Simulation summary

According to PBEsol+DMFT, Y2CuO4 [I4/mmm] (on the lattice of Ce2CuO4) has a maximum PM-phase persistent d-shell moment of 0.256 μ_B, a max. d-shell μ_inst of 0.798 μ_B and a quasiparticle mass enhancement 1/Z of 2.160.
At the revPBE0 level, monoclinic C3H5AuClN [#11] (pressurized to 8 GPa) shows a theoretical min. direct gap of 4.825 eV.
At the r2SCAN level, Zr6Co4AgAu [I4/mmm] (+1% uniaxial strain along [001]) (remark: doubtful) shows a maximum first-shell Zr–neighbour separation r_max of 3.170 Å.
At the LDA level, Sb2S3 [R-3c] (at 1.5 GPa) shows an electron effective mass of 0.26 mₑ.